Calculated properties

bare (110) face of RuAl, surface Ru atom (bonded to 6 Al and 4 Ru, and to 2 Br of the adsorbate; 0.3 Å above the adsorbate-free surface's top heavy atom) beside reacted SiBr4 (split into BrSi (on Ru), 2 × Br (on Al and Ru) and Br (on Ru)), coverage 1.00 per nm² by r2SCAN+rVV10 (remark: other products may be lower) -> smallest bonded Ru–Al distance 2.58 Å, largest bond length d(Ru–Al) 2.75 Å, length of the shortest ruthenium–ruthenium bond 2.96 Å, longest Ru-Ru bond distance 3.16 Å, shortest Ru(surface)–Br(adsorbate) bond length 2.60 Å, longest Ru–Br bond length to the adsorbate 2.61 Å